{"compound": "otherwise Cl-covered Si(001)-2×1", "system": "reaction GeH3Cl(g) → GeH3* + Cl* (dissociative adsorption) at the two atoms of one dimer (bare Si and bare Si), 2.36 nm² cell", "method": "r2SCAN+rVV10", "length of the new Ge-Si bond in the product [Å]": 2.40, "length of the new Cl-Si bond in the product [Å]": 2.06}